DFT results

According to HSE06, the tungsten-scandium pair (W_Hf–Sc_Hf) in monoclinic HfO2 (charge -1, spin 1, about C1 symmetry, nucleus: W with 7 O at 1.99 to 2.21 Å, part of the defect and with the most spin) (remark: transition-metal guests' couplings missed their lab check; much of the isotropic part may be the PAW potential's error; the PAW potential made test molecules' isotropic parts too large; the orbital term is left out, and may be large; the isotropic part lacks core polarization; in a test radical the isotropic part was over 25% off the all-electron value) has a principal ¹⁸³W hyperfine value (smallest in size) of -157 MHz, a principal ¹⁸³W hyperfine value (middle in size) of -178 MHz and a principal ¹⁸³W hyperfine value (largest in size) of -198 MHz.